{"formula": "wurtzite-type AlN with zinc substituted on 16.7% and titanium on 16.7% of the cation sites", "case": "(0001) film under +1% biaxial strain, one quasirandom Al32Zn8Ti8N48 supercell, lowest of the unconstrained polarization-reversal paths found, 48 f.u. reversed", "xc": "PBEsol", "remark": "not checked against measurements", "polarization switching barrier [meV per formula unit]": 71.2}
{"formula": "ZrO2 (polar orthorhombic, No. 29) doped with V on 12.5% of cation sites and N on 6.25% of anion sites", "case": "stress-free, single Zr28V4O60N4 special quasirandom structure, lowest-barrier path found without constraints for polarization reversal in 32 formula units", "xc": "r2SCAN+rVV10", "remark": "not checked against measurements; the polar phase is strongly distorted; a more distorted form of the stress-free polar phase is lower; its saddle is one of uniform reversal", "polarization switching barrier [meV per formula unit]": 18.9}
{"formula": "ZrO2 (polar orthorhombic, No. 29) doped with La on 3.12% of cation sites and Cl on 1.56% of anion sites", "case": "no applied stress, Zr31LaO63Cl quasirandom supercell (one configuration), homogeneous reversal via polar-spacer layer interchange", "xc": "HSE06 on r2SCAN+rVV10 geometries", "remark": "not checked against measurements; the band's highest image may be no saddle; may be too low, as this method's own top may lie elsewhere; another path to the same state is lower", "polarization switching barrier [meV per formula unit]": 25.8}
{"formula": "polar Pca2₁ phase of HfO2 with 6.25 cat.% La and compensating vacancies on 1.56% of O sites", "case": "(111) film with ε_xx = ε_yy = -1% in the film plane, one Hf30La2O63 SQS supercell, homogeneous reversal via space group Pbcm, O atoms traversing the cation planes", "xc": "PBEsol", "remark": "not checked against measurements", "polarization switching barrier [meV per formula unit]": 148.6, "end-point energy difference of the switching path (final minus initial) at fixed dopant arrangement [meV per formula unit]": 8.3, "P_s along c (ΔP/2) [μC/cm²]": 65.6}
{"formula": "wurtzite-type AlN containing Si at 6.25% of cation sites and charge-balancing cation vacancies at 2.08% of cation sites", "case": "(0001) film under +1% biaxial strain, one quasirandom Al44Si3N48 supercell, lowest of the unconstrained polarization-reversal paths found, 48 f.u. reversed", "xc": "PBEsol", "remark": "not checked against measurements", "polarization switching barrier [meV per formula unit]": 65.1}
{"formula": "polar orthorhombic (Pca21) Hf0.5Zr0.5O2 with uncompensated vacancies on 1.56% of the O sites", "case": "(111) film at +2% biaxial strain, one quasi-random Hf16Zr16O63 cell, uniform polarization reversal through the tetragonal structure", "xc": "r2SCAN+rVV10", "remark": "not checked against measurements", "polarization switching barrier [meV per formula unit]": 46.1, "end-point energy difference of the switching path (final minus initial) at fixed dopant arrangement [meV per formula unit]": -4.2, "P_s along c (ΔP/2) [μC/cm²]": 49.1, "spontaneous polarisation normal to the film surface, P_s,⊥ [μC/cm²]": 28.0}
{"formula": "polar Pca2₁ phase of Hf0.5Zr0.5O2 with 3.12 cat.% Ba and compensating vacancies on 1.56% of O sites", "case": "film orientation (001), biaxial strain 0%, one Zr16Hf15BaO63 SQS, switching path: uniform, via tetragonal", "xc": "r2SCAN+rVV10", "remark": "not checked against measurements; the tetragonal structure is no minimum here, so the path may pass by others", "polarization switching barrier [meV per formula unit]": 69.1, "end-point energy difference of the switching path (final minus initial) at fixed dopant arrangement [meV per formula unit]": 51.2, "P_s along c (ΔP/2) [μC/cm²]": 47.0}
{"formula": "wurtzite-type GaN with lithium substituted on 2.08% and hafnium on 4.17% of the cation sites", "case": "fully relaxed, one Ga45Hf2LiN48 SQS, uniform switching through the layered hexagonal (P6_3/mmc) structure", "xc": "HSE06 on r2SCAN+rVV10 geometries", "remark": "not checked against measurements", "polarization switching barrier [meV per formula unit]": 414.3}
{"formula": "polar Pca2₁ phase of ZrO2 with 3.12 cat.% Be and compensating vacancies on 1.56% of O sites", "case": "film orientation (001), biaxial strain -2%, one Zr31BeO63 SQS, switching path: uniform, via tetragonal", "xc": "r2SCAN+rVV10", "remark": "not checked against measurements; the path passes a structure below both polar states", "polarization switching barrier [meV per formula unit]": 21.3}
{"formula": "polar Pca2₁ phase of Hf0.5Zr0.5O2 with 6.25 cat.% Gd and compensating vacancies on 1.56% of O sites", "case": "(001) film with ε_xx = ε_yy = +2% in the film plane, one Hf15Zr15Gd2O63 SQS supercell, homogeneous reversal via space group Pbcm, O atoms traversing the cation planes", "xc": "r2SCAN", "remark": "not checked against measurements", "polarization switching barrier [meV per formula unit]": 166.9, "end-point energy difference of the switching path (final minus initial) at fixed dopant arrangement [meV per formula unit]": 5.4, "P_s along c (ΔP/2) [μC/cm²]": 71.2}
{"formula": "polar orthorhombic (Pca21) ZrO2 with La on 6.25% of the cation sites and Nb on 6.25% of the cation sites", "case": "(001) film at -2% biaxial strain, one quasi-random Zr28La2Nb2O64 cell, lowest unconstrained path found for polarization reversal in 32 formula units", "xc": "r2SCAN+rVV10", "remark": "not checked against measurements", "polarization switching barrier [meV per formula unit]": 17.5}
{"formula": "polar Pca2₁ phase of HfO2 with 3.12 cat.% Be and compensating vacancies on 1.56% of O sites", "case": "(001) film under 0% biaxial strain, one quasirandom Hf31BeO63 supercell, lowest of the unconstrained polarization-reversal paths found, 32 f.u. reversed", "xc": "PBEsol", "remark": "not checked against measurements", "polarization switching barrier [meV per formula unit]": 43.9}
{"formula": "wurtzite-type AlN with magnesium substituted on 12.5% and germanium on 12.5% of the cation sites", "case": "stress-free, single Al36Mg6Ge6N48 special quasirandom structure, lowest-barrier path found without constraints for polarization reversal in 48 formula units", "xc": "PBEsol", "remark": "not checked against measurements", "polarization switching barrier [meV per formula unit]": 78.5}
{"formula": "polar orthorhombic Hf0.5Zr0.5O2 (space group Pca2_1) with 3.12% of the cations replaced by Ga and 3.12% by P", "case": "cell relaxed to zero stress, single Hf15Zr15GaPO64 SQS, all units switched together through Pbcm, oxygen penetrating the cation planes", "xc": "HSE06 on r2SCAN+rVV10 geometries", "remark": "not checked against measurements", "polarization switching barrier [meV per formula unit]": 182.9}
{"formula": "polar orthorhombic (Pca21) Hf0.5Zr0.5O2 with Al on 6.25% of the cation sites and compensating vacancies on 1.56% of the O sites", "case": "(001) film at +1% biaxial strain, one quasi-random Hf15Zr15Al2O63 cell, lowest unconstrained path found for polarization reversal in 32 formula units", "xc": "PBEsol", "remark": "not checked against measurements; the path passes a structure below both polar states", "polarization switching barrier [meV per formula unit]": 13.7}
{"formula": "Mg-doped wurtzite ZnS with Mg on 25% of cation sites", "case": "stress-free, single Zn36Mg12S48 special quasirandom structure, lowest-barrier path found without constraints for polarization reversal in 48 formula units", "xc": "LDA", "remark": "not checked against measurements", "polarization switching barrier [meV per formula unit]": 76.9}
{"formula": "wurtzite-type AlN with magnesium substituted on 25% and tantalum on 12.5% of the cation sites", "case": "(0001) thin film, in-plane biaxial strain -3%, one Al30Mg12Ta6N48 quasirandom supercell, homogeneous ferroelectric switching along the path through the planar h-BN-like configuration", "xc": "r2SCAN+rVV10", "remark": "not checked against measurements", "polarization switching barrier [meV per formula unit]": 456.7, "end-point energy difference of the switching path (final minus initial) at fixed dopant arrangement [meV per formula unit]": -1.1, "P_s along c (ΔP/2) [μC/cm²]": 138.4}
{"formula": "polar orthorhombic (Pca21) HfO2 with N on 3.12% of the anion sites and compensating vacancies on 1.56% of the O sites", "case": "(001) film at -2% biaxial strain, Hf32O61N2 cell, uniform polarization reversal through the tetragonal structure", "xc": "HSE06 on r2SCAN+rVV10 geometries", "remark": "not checked against measurements", "polarization switching barrier [meV per formula unit]": 65.5}
{"formula": "Al-doped ferroelectric ZrO2 (Pca21, 6.25% cation substitution, 1.56% of O sites vacant for charge compensation) with dopants filling adjacent (001) cation planes one after another", "case": "Zr30Al2O63 cell at zero stress, coherent polarization reversal along the Pbcm pathway, O ions moving across the cation planes", "xc": "r2SCAN+rVV10", "remark": "not checked against measurements", "polarization switching barrier [meV per formula unit]": 104.0, "end-point energy difference of the switching path (final minus initial) at fixed dopant arrangement [meV per formula unit]": -0.1, "P_s along c (ΔP/2) [μC/cm²]": 69.9}
{"formula": "wurtzite-type Al0.75Sc0.25N containing Si at 6.25% of cation sites and charge-balancing cation vacancies at 2.08% of cation sites", "case": "(0001) film under +2% biaxial strain, one quasirandom Al32Sc12Si3N48 supercell, lowest of the unconstrained polarization-reversal paths found, 48 f.u. reversed", "xc": "PBEsol", "remark": "not checked against measurements", "polarization switching barrier [meV per formula unit]": 52.5}
{"formula": "wurtzite-type GaN with magnesium substituted on 8.33% and zirconium on 8.33% of the cation sites", "case": "(0001) film under +2% biaxial strain, one quasirandom Ga40Mg4Zr4N48 supercell, lowest of the unconstrained polarization-reversal paths found, 48 f.u. reversed", "xc": "PBEsol", "remark": "not checked against measurements", "polarization switching barrier [meV per formula unit]": 87.6}
{"formula": "Hf0.5Zr0.5O2 (polar orthorhombic, No. 29) doped with Al on 6.25% of cation sites and H on 3.12% of anion sites", "case": "fully relaxed, one Hf15Zr15Al2O62H2 SQS, uniform switching through the tetragonal P4_2/nmc structure", "xc": "r2SCAN+rVV10", "remark": "not checked against measurements", "polarization switching barrier [meV per formula unit]": 52.8, "end-point energy difference of the switching path (final minus initial) at fixed dopant arrangement [meV per formula unit]": 35.5, "P_s along c (ΔP/2) [μC/cm²]": 45.8}
{"formula": "wurtzite AlN with Ca on 8.33% of the cation sites and Ti on 8.33% of the cation sites", "case": "(0001) film at 0% biaxial strain, one quasi-random Al40Ca4Ti4N48 cell, lowest unconstrained path found for polarization reversal in 48 formula units", "xc": "r2SCAN", "remark": "not checked against measurements", "polarization switching barrier [meV per formula unit]": 78.7}
{"formula": "wurtzite ZnO with Li on 16.7% of the cation sites and In on 16.7% of the cation sites", "case": "stress-free, one quasi-random Zn32Li8In8O48 cell, uniform polarization reversal through the layered hexagonal structure", "xc": "r2SCAN+rVV10", "remark": "not checked against measurements", "polarization switching barrier [meV per formula unit]": 44.2, "end-point energy difference of the switching path (final minus initial) at fixed dopant arrangement [meV per formula unit]": -0.5, "P_s along c (ΔP/2) [μC/cm²]": 75.7}
{"formula": "polar Pca2₁ phase of HfO2 with 6.25 cat.% Sr and compensating vacancies on 3.12% of O sites", "case": "(001) film with ε_xx = ε_yy = +2% in the film plane, one Hf30Sr2O62 SQS supercell, homogeneous reversal via space group Pbcm, O atoms traversing the cation planes", "xc": "LDA", "remark": "not checked against measurements", "polarization switching barrier [meV per formula unit]": 138.8, "end-point energy difference of the switching path (final minus initial) at fixed dopant arrangement [meV per formula unit]": 0.0, "P_s along c (ΔP/2) [μC/cm²]": 64.3}
{"formula": "Be-doped wurtzite ZnO with Be on 25% of cation sites", "case": "(0001) film under -3% biaxial strain, one quasirandom Zn36Be12O48 supercell, lowest of the unconstrained polarization-reversal paths found, 48 f.u. reversed", "xc": "r2SCAN+rVV10", "remark": "not checked against measurements", "polarization switching barrier [meV per formula unit]": 51.7}
{"formula": "polar orthorhombic ZrO2 (space group 29) with a cation-site Ti fraction of 12.5%", "case": "(001) film under 0% biaxial strain, one quasirandom Zr28Ti4O64 supercell, lowest of the unconstrained polarization-reversal paths found, 32 f.u. reversed", "xc": "r2SCAN", "remark": "not checked against measurements", "polarization switching barrier [meV per formula unit]": 12.0}
{"formula": "polar orthorhombic Hf0.5Zr0.5O2 (space group 29) with a cation-site Sn fraction of 6.25%", "case": "(111) film with ε_xx = ε_yy = -2% in the film plane, one Hf15Zr15Sn2O64 SQS supercell, homogeneous reversal via space group Pbcm, O atoms traversing the cation planes", "xc": "r2SCAN+rVV10", "remark": "not checked against measurements", "polarization switching barrier [meV per formula unit]": 130.1, "end-point energy difference of the switching path (final minus initial) at fixed dopant arrangement [meV per formula unit]": -2.4, "P_s along c (ΔP/2) [μC/cm²]": 66.4, "spontaneous polarisation normal to the film surface, P_s,⊥ [μC/cm²]": 39.6}
{"formula": "wurtzite-type GaN with strontium substituted on 16.7% and tin on 16.7% of the cation sites", "case": "fully relaxed, one Ga32Sr8Sn8N48 SQS, uniform switching through the layered hexagonal (P6_3/mmc) structure", "xc": "HSE06 on r2SCAN+rVV10 geometries", "remark": "not checked against measurements", "polarization switching barrier [meV per formula unit]": 373.0}
{"formula": "polar orthorhombic (Pca21) Hf0.5Zr0.5O2 with Mg on 6.25% of the cation sites and compensating vacancies on 3.12% of the O sites", "case": "(001) film at 0% biaxial strain, one quasi-random Hf15Zr15Mg2O62 cell, uniform polarization reversal through the tetragonal structure", "xc": "r2SCAN", "remark": "not checked against measurements; the tetragonal structure is distorted", "polarization switching barrier [meV per formula unit]": 38.1, "end-point energy difference of the switching path (final minus initial) at fixed dopant arrangement [meV per formula unit]": 6.0, "P_s along c (ΔP/2) [μC/cm²]": 44.4}
{"formula": "wurtzite ZnS with Cd on 50% of the cation sites", "case": "stress-free, one quasi-random Zn24Cd24S48 cell, uniform polarization reversal through the layered hexagonal structure", "xc": "LDA", "remark": "not checked against measurements", "polarization switching barrier [meV per formula unit]": 271.1, "end-point energy difference of the switching path (final minus initial) at fixed dopant arrangement [meV per formula unit]": 0.2, "P_s along c (ΔP/2) [μC/cm²]": 60.2}
{"formula": "ZrO2 (polar orthorhombic, No. 29) doped with Al on 6.25% of cation sites and H on 3.12% of anion sites", "case": "no applied stress, Zr30Al2O62H2 quasirandom supercell (one configuration), homogeneous reversal via polar-spacer layer interchange", "xc": "r2SCAN+rVV10", "remark": "not checked against measurements", "polarization switching barrier [meV per formula unit]": 40.3, "end-point energy difference of the switching path (final minus initial) at fixed dopant arrangement [meV per formula unit]": 32.6, "P_s along c (ΔP/2) [μC/cm²]": 45.8}